Simulation summary

Task: estimate the r2SCAN result for substitutional P on a Si site at the C54 TiSi2(001)/N-terminated TiN(111) coincidence interface (lowest-energy site, 1 solute per 1.38 nm², 7:19 surface-cell match, 4.2° rotation, TiN strained -3.1% and -3.6%, a < b < c setting) (remark: an idealized interface, with no sites tried inside the TiN).
Answer: shortest P–Si interatomic distance involving the solute 2.27 angstrom, shortest P–Ti interatomic distance involving the solute 2.50 angstrom, QTAIM charge of the P solute -1.55 e and atomic volume of the P solute (Voronoi) 15.7 Å3